Simulation summary

Formula & Symmetry & System & Method & Remark & γ$_{surf}$ [J/m2] \\
\hline
GeSiCSn & R3m & (11$\bar{2}$0) surface, thickness t = 3.7 Å & PBE & doubtful: it includes the strain energy of another functional's geometry & 0.80 \\